DFT results

## 4H-SiC, vacancy–S complex (V_Si–S_C), 4H polytype, charge +1, spin 3/2, on the hexagonal site of Si and the quasi-cubic site of C, about Cs symmetry, nucleus: Si with 4 C at 1.84 to 1.89 Å, 1.84 Å from the atom with the most spin, mean of 4 alike
DD-PBE0 on HSE06 geometries results
remark: a state with opposed spins is lower; the ground state is unsure
net spin on the atom (in its Voronoi cell): 0.011 electrons

## baddeleyite-type HfO₂, S–C complex (S_O–C_O), charge +1, spin 1/2, on the O site with 3 Hf at a mean 2.08 Å and the O site with 3 Hf at a mean 2.08 Å, about C1 symmetry, nucleus: Hf with 6 O at 2.04 to 2.29 Å and 1 S at 2.62 Å, 3.44 Å from the atom with the most spin
HSE06 results
net spin on the atom (in its Voronoi cell): 0.040 electrons
net s spin on the atom (in its PAW sphere): 0.001 electrons
net p spin on the atom (in its PAW sphere): 0.003 electrons
net d spin on the atom (in its PAW sphere): 0.027 electrons